Computed values

- gas-phase dissociative electron attachment e⁻ + GaMe(PH3) → Ga(PH3) + CH3⁻: B2GP-PLYP-D3(BJ)//ωB97X-D3(BJ) (remark: not checked against measurements) thermochemical threshold at 0 K 2.58 eV
- Ga-site Al near the a-Al2O3/a-InGaZnO4 interface, d_int = 2.2 Å (in a-InGaZnO4, from interface #1): HISS (remark: one site in one model; a metastable level in HSE06; includes a wider rearrangement of the stack; the same calculation in HSE06 missed its lab check) trap energy ET − EV for the +2/+1 transition, with respect to the a-InGaZnO4 valence band 2.42 eV, trap energy ET − EV for the +1/0 transition, with respect to the a-InGaZnO4 valence band 1.39 eV
- the asymmetric 48.9° grain boundary (1 -4 0)/(-10 -2 7) (Σ51) in CsCl-type IrAl: RPBE (remark: not checked against measurements) interfacial energy of the grain boundary 1.42 J m-2
- Ir(cod)Cp adsorbed on Ir(211), cod: 1,5-cyclooctadiene: rev-vdW-DF2 minimum Ir-Ir bond length between adsorbate and surface 2.87 angstrom, smallest bond length between C of the adsorbate and Ir of the surface 2.13 angstrom, maximum Ir-C bond length within the adsorbate 2.44 angstrom, longest C-C bond length in the adsorbate 1.54 angstrom
- gas-phase reaction CuCp → Cu + Cp: r2SCAN-D4//PBE0-D3(BJ) (remark: not checked against measurements) reaction enthalpy for bond cleavage at 298 K 219.8 kJ mol⁻¹
- an extra Rh atom in amorphous Si3N4, charge +1, Fermi level at mid-gap, mean over cells' lowest sites: r²SCAN (remark: not checked against measurements; a learned potential made the glass; the guest binds to a flaw of the glass in some cells) solution energy with bulk rhodium as the reference state 2.01 eV, solution energy relative to a free Rh atom -3.39 eV
- wurtzite CdS in P6_3mc, no. 186, Cu_Cd: HSE06 (remark: a charge may not be stable; less sure for a partly filled d or f shell; a lower state may be missing; this method missed its lab check) (0/−) acceptor level above the valence band 1.03 eV, (0/−) acceptor level below the conduction band 1.20 eV; vs lab value: CdS (P63mc): defect level above the valence band = 1 eV (for Cu, acceptor, Cd site)
- intermediate in the aqueous oxidation of the Si-Ge bond of SiF3-GeH3 (a cluster model of SiGe) by H2O2, 3 further explicit waters, etchant at 1 mol/L, multistep oxidation; at this point: adduct: B3LYP-D4/C-PCM d(Si–Ge) for the bond to the leaving group 2.407 angstrom, Si-O bond length (entering group) 1.797 angstrom, new bond–leaving group bond angle 86 deg
- the Cu adatom on Al-terminated θ-CuAl2(001), ideal cut, lowest-energy termination: r²SCAN (remark: this method missed its lab check on pure metals' adatoms) migration activation energy 0.53 eV, ΔEf + ΔEm for diffusive transport, stoichiometric crystal at 300 °C 1.18 eV
- pristine bixbyite In2O3(111), etch step CHF3(g) → CHF2 (on 1 O) + F (on 2 In) (CHF3 breaking its C-F bond), in-plane cell area of 1.78 nm²: r2SCAN+rVV10 scissile F–C bond length in the transition structure 2.23 angstrom, ν_imag(TS) (lower bound) 487 cm⁻¹
- pair of neutral Li and Ag atoms in vacuum, energies in the center-of-mass system, collision at zero impact parameter, lowest state found: scalar-relativistic MP2 (remark: not checked against measurements) minimum internuclear distance at a collision energy of 1000 eV 0.3254 angstrom, minimum internuclear distance at a collision energy of 3000 eV 0.1927 angstrom
- gaseous IrO2H2, name: dihydridodioxoiridium: B2GP-PLYP-D3(BJ)//ωB97X-D3(BJ) (remark: not checked against measurements; a ground state's spin is unsure; spin-contaminated) vertical detachment energy of the anion 3.07 eV